First-principles data

## bare Pt(111), reaction AlCl3 → AlCl2* + Cl* (dissociative adsorption), 1.07 nm² cell
r2SCAN+rVV10 results
remark: its electronic state is in doubt
ZPE shift of the forward reaction barrier, from the adsorbed state: -0.02 eV
zero-point vibrational energy (ZPVE) correction to the TS energy, relative to the separated reactants: 0.00 eV
zero-point vibrational energy (ZPVE) correction to the adsorption energy of the reactant before it reacts: 0.01 eV
ΔZPE of reaction (separated reactants → product): 0.01 eV

## uncovered Rh(111) surface, reaction NMe2* → NMe* + CH3* (ligand's decomposition on a metal; following HNMe2 → NMe2* + H), 0.99 nm² cell
r2SCAN+rVV10 results
remark: r2SCAN+rVV10's magnetism here may be an artefact
E_ZPE(TS) − E_ZPE(initial state): -0.08 eV
ΔZPE of reaction: -0.07 eV

## H-covered Si(110) surface, apart from the reacting sites, reaction CH3* + H* → CH4(g) (recombinative desorption) at two top atoms that face each other across a trough (Ge-CH3 and Ge-H), 1.25 nm² cell
r2SCAN+rVV10 results
ΔZPE‡ from the initial state of the path: -0.11 eV

## bare a-Al2O3, ligand transfer O* + NbCl5 → O-NbCl4* + Cl*, which hands Cl to a top Al atom (originally bonded to 3 O), 1.11 nm² cell
r2SCAN+rVV10 results
remark: a ligand has nearly transferred in the adsorbed state; one patch of a glass that a learned potential made
difference in zero-point energy between the transition state and the adsorbed state (TS minus adsorbed): -0.01 eV
ΔZPE_ads (before reaction): 0.03 eV

## otherwise clean AlN(10-10), reaction B(C2H5)3(g) + NH2* → NH(B(C2H5)2)* + C2H6(g) (exchange with a surface group; the two bonds swap partners) at a surface Al atom, a neighbouring N bears H, 1.23 nm² cell
r2SCAN+rVV10 results
vibrational zero-point contribution to the energy barrier from the adsorbed state: -0.16 eV
ZPE contribution to the barrier height measured from the separated reactants: -0.05 eV
ΔZPE of adsorption prior to reaction: 0.11 eV
ZPE(separated products) − ZPE(separated reactants): 0.03 eV

## clean MgO(100) surface, etch step NF3(g) → F (on 1 Mg) + NF2 (on 3 Mg and 1 O), with the surface's O-Mg and Mg-O parted (NF3 breaking its N-F bond), 1.41 nm² cell
r2SCAN+rVV10 results
zero-point energy term ΔZPE in the reaction barrier from the adsorbed state: -0.06 eV
zero-point vibrational energy (ZPVE) contribution to the transition state energy relative to isolated reactants: -0.03 eV
zero-point vibrational energy (ZPVE) correction to the pre-reaction adsorption energy: 0.03 eV
ΔZPE of reaction, from isolated reactants to product: 0.01 eV

## amorphous Si3N4 surface with 4.3 F/nm² and 4.3 NH/nm², etch step (*N)2(*NH)SiF + HF(g) + NH3(g) → (*N)(*NH)SiF2 + *NH + NH3(g) (HF breaking the Si-N back bond (to *N), with NH3 as the proton's relay), at the Si that starts bonded to F at 1.59, N at 1.69, N at 1.80 and N at 1.84 Å, whose 1.84 Å bond breaks, 1.16 nm² cell
r2SCAN+rVV10 results
remark: one patch of a glass that a learned potential made; one site of one small amorphous model; the surface is metastable, as it has a lower form
zero-point energy term ΔZPE in the reaction barrier from the adsorbed state: 0.00 eV
zero-point vibrational energy (ZPVE) contribution to the transition state energy relative to isolated reactants: 0.17 eV
ZPVE correction to ΔE_coads of the two molecules in the pre-reaction state: 0.17 eV

## dimerized silicon (100)-(2×1) whose dimers each carry one hydrogen atom and one NH2 group, the latter always on the same side of the row, reaction N-H* + Ti(NMe2)4 → N-Ti(NMe2)3* + HNMe2 (first ligand exchange), 1.18 nm² cell
r2SCAN+rVV10 results
vibrational zero-point contribution to the energy barrier from the adsorbed state: -0.13 eV
ZPE contribution to the barrier height measured from the separated reactants: -0.11 eV
ΔZPE of adsorption prior to reaction: 0.02 eV
ZPE(separated products) − ZPE(separated reactants): 0.03 eV

## uncovered Nb(110) surface, reaction Ti(NMe2)4 → Ti(NMe2)3* + NMe2* (dissociative adsorption), 1.23 nm² cell
r2SCAN+rVV10 results
remark: its electronic state is in doubt
ZPE shift of the forward reaction barrier, from the adsorbed state: 0.00 eV
zero-point vibrational energy (ZPVE) correction to the TS energy, relative to the separated reactants: -0.06 eV
zero-point vibrational energy (ZPVE) correction to the adsorption energy of the reactant before it reacts: -0.06 eV

## uncovered Ir(111) surface, reaction OMe* → O* + CH3* (ligand's decomposition on a metal; following MeOH → OMe* + H), 1.02 nm² cell
r2SCAN+rVV10 results
ΔZPE‡ from the initial state of the path: -0.10 eV
ΔZPE of reaction: -0.05 eV

## (101) face of α-cristobalite (SiO2) bearing 4.9 single silanols (≡Si–OH) per square nanometre, reaction OH* + tBuOH → OtBu* + H2O (surface group's replacement), 1.63 nm² cell
r2SCAN+rVV10 results
vibrational zero-point contribution to the energy barrier from the adsorbed state: -0.11 eV
ZPE contribution to the barrier height measured from the separated reactants: -0.08 eV
ΔZPE of adsorption prior to reaction: 0.03 eV
ZPE(separated products) − ZPE(separated reactants): -0.10 eV

## 4H-SiC(0001), with one H on each top Si atom, etch step (*C)3Si• + CF4(g) → (*C)3SiF + CF3(g) (the dangling bond taking F from CF4), 0.98 nm² cell
r2SCAN+rVV10 results
remark: on the hexagonally stacked one of this polytype's two terraces
zero-point energy term ΔZPE in the reaction barrier from the adsorbed state: -0.07 eV
zero-point vibrational energy (ZPVE) contribution to the transition state energy relative to isolated reactants: -0.06 eV
zero-point vibrational energy (ZPVE) correction to the pre-reaction adsorption energy: 0 eV
ZPE(separated products) − ZPE(separated reactants): -0.04 eV